Calculated properties

## AlN(10-10) with coadsorbed NH2 and H, one on each first-layer Al and N atom, respectively, C atom (in C4H10Al; bonded to 2 H, C and Al; one of 2 alike) of the adsorbed product of the step N-H* + AlEt3 → N-AlEt2* + C2H6, adsorption density 1.08 nm⁻²
PBEsol ΔSCF on r2SCAN+rVV10 geometries results
remark: its lab check passed, but had no case like this; the product may have lower forms
core-level C 1s binding energy (from the vacuum level of the adsorbate-free surface, calibrated to one measured line): 287.82 eV

## (101) face of alpha-cristobalite SiO2 carrying 4.9 hydroxyls per square nanometre as single silanols, C atom (in C9H23HfN3; bonded to H, N and C) of the adsorbed product of the step O-Hf(NEtMe)3* + H → O-Hf(NEtMe)2(NMeCHMe)* + H2 (earlier: Hf(NEtMe)4 binds at O-H and loses NEtMe as HNEtMe), adsorption density 0.61 nm⁻²
r2SCAN ΔSCF on r2SCAN+rVV10 geometries results
remark: its lab check passed, but had no case like this; the product may have lower forms; about the mean of a spin-split line
core-level C 1s binding energy (from the vacuum level of the adsorbate-free surface, calibrated to one measured line): 289.87 eV

## gaseous methoxo(methyl)bis(methylcyclopentadienyl)zirconium (Zr(MeCp)2Me(OMe)), C atom (bonded to 3 H and O), one molecule in free space
r2SCAN ΔSCF on r2SCAN+rVV10 geometries results
remark: its lab check passed, but lacked some of these elements
core-level C 1s binding energy (from the vacuum level, calibrated to one measured line): 291.70 eV
core-level C 1s binding-energy shift (relative to C bonded to 4 H in gaseous CH4): 0.86 eV
initial-state part of the C 1s shift (relative to C bonded to 4 H in gaseous CH4): 1.66 eV
final-state (screening) part of the C 1s shift (relative to C bonded to 4 H in gaseous CH4): -0.80 eV

## bare Ru(0001), C atom (in C8H8O2Ru; bonded to H, 2 C and Ru; one of 4 alike) of reacted tricarbonyl(1,3-cyclohexadiene)ruthenium (split into C8H8O2Ru (on Ru) and CO (on Ru)), coverage 0.99 per nm²
r2SCAN ΔSCF on r2SCAN+rVV10 geometries results
remark: its lab check passed, but had no case like this; other products may be lower; a charge-transfer final state, so the main line may lie higher
core-level C 1s binding energy (from the Fermi level, calibrated to one measured line): 283.98 eV

## bare Rh(111), C atom (bonded to H, C and 2 Co) of intact adsorbed dicobalt hexacarbonyl tert-butylacetylene, coverage 1.01 per nm²
RPBE ΔSCF on r2SCAN+rVV10 geometries results
remark: its lab check passed, but had no case like this; at best metastable, as a reacted form is lower
core-level C 1s binding energy (from the Fermi level, calibrated to one measured line): 283.57 eV

## Si(100)-(2×1) with the dangling bond of every dimer atom saturated by one H, C atom (in C3H6O2; bonded to 3 H and C) of reacted EtCOOH (inserted into a surface Si-Si bond), adsorption density 0.85 nm⁻²
HSE06 ΔSCF on r2SCAN+rVV10 geometries results
remark: other products may be lower
core-level C 1s binding energy (from the vacuum level of the adsorbate-free surface, calibrated to one measured line): 289.96 eV

## bare W(110), C atom (in C5H16NSi2; bonded to 3 H and Si; one of 5 alike) of reacted SiMe3(NHSiMe3) (split into C5H16NSi2 (on W) and CH3 (on W)), coverage 0.88 per nm²
r2SCAN ΔSCF on r2SCAN+rVV10 geometries results
remark: its lab check passed, but had no case like this; other products may be lower
core-level C 1s binding energy (from the Fermi level, calibrated to one measured line): 283.89 eV

## gaseous (tert-butylimido)tris(dimethylamido)tantalum (Ta(NtBu)(NMe2)3), C atom (bonded to 3 H and N; one of 6 alike), one molecule in free space
r2SCAN ΔSCF on r2SCAN+rVV10 geometries results
remark: its lab check passed, but lacked some of these elements
core-level C 1s binding energy (from the vacuum level, calibrated to one measured line): 290.80 eV
core-level C 1s binding-energy shift (relative to C bonded to 4 H in gaseous CH4): -0.04 eV
initial-state part of the C 1s shift (relative to C bonded to 4 H in gaseous CH4): 0.90 eV
final-state (screening) part of the C 1s shift (relative to C bonded to 4 H in gaseous CH4): -0.94 eV

## clean NiAl(110) slab, C atom (in CH3; bonded to 3 H, and to Al and 2 Ni of the surface) of reacted GaMe3 (split into C2H6Ga (on Ni) and CH3 (on Al and Ni)), adsorption density 1.08 nm⁻²
PBEsol ΔSCF on r2SCAN+rVV10 geometries results
remark: its lab check passed, but had no case like this; other products may be lower
core-level C 1s binding energy (from the Fermi level, calibrated to one measured line): 284.18 eV

## adsorbate-free (111) surface of CoSi2 with Si/Co/Si as its top three atomic layers, C atom (bonded to 3 H and N; C-N 1.49 Å; one of 8 alike) of intact adsorbed Ta(NMe2)5, adsorption density 0.91 nm⁻²
RPBE ΔSCF on r2SCAN+rVV10 geometries results
remark: its lab check passed, but had no case like this; at best metastable, as a reacted form is lower
core-level C 1s binding energy (from the Fermi level, calibrated to one measured line): 285.25 eV

## Ir(111), with a quarter layer of O in fcc hollows (2×2), C atom (bonded to 3 H and N; one of 3 alike) of intact adsorbed NMe3, coverage 0.98 per nm²
PBEsol ΔSCF on r2SCAN+rVV10 geometries results
remark: its lab check passed, but had no case like this
core-level C 1s binding energy (from the Fermi level, calibrated to one measured line): 285.04 eV

## gaseous (tert-butyl)tris(dimethylamido)tin (Sn(tBu)(NMe2)3), C atom (bonded to 3 H and N; one of 6 alike), one molecule in free space
r2SCAN ΔSCF on r2SCAN+rVV10 geometries results
core-level C 1s binding energy (from the vacuum level, calibrated to one measured line): 290.87 eV
core-level C 1s binding-energy shift (relative to C bonded to 4 H in gaseous CH4): 0.03 eV
initial-state part of the C 1s shift (relative to C bonded to 4 H in gaseous CH4): 0.93 eV
final-state (screening) part of the C 1s shift (relative to C bonded to 4 H in gaseous CH4): -0.90 eV